Calculated properties

r²SCAN gives cadmium telluromolybdate in P-421m an electronic permittivity by r2SCAN of 4.46. Meep, on r2SCAN with the gap of HSE06 gives potassium hexafluoroosmate(V) in R-3 a wire-grid extinction ratio at 193 nm of 10.4 dB and a wire-grid transmittance at 193 nm of 51 %.